Computed values

Task: estimate the r2SCAN result for GaNiPtIr (P4/nmm) (remark: doubtful: it includes the strain energy of another functional's geometry).
Answer: formation energy per atom -0.3 eV atom⁻¹